orthorhombic IrRhPt$_{2}$O$_{8}$ in Immm, #71 was studied in SCAN (remark: doubtful: it includes the strain energy of another functional's geometry), where its energy relative to the composition-weighted average of RhPtO$_{4}$ and IrPtO$_{4}$ in their Cmmm forms equals -12.58 meV atom⁻¹.